Task: estimate the DD-PBE0 result for CdPb4Se5 (space group I4/mmm) (+1% biaxial strain in the (110) plane).
Answer: computed minimum direct band gap 0.898 eV

Q: What does vdW-DF-C09 give for monoclinic Sn2Cd3STe4 (space group C2/m, no. 12)?
A: The D(E) averaged from about 0.2 eV below to about 0.2 eV above EF is 0.159 states/eV per atom.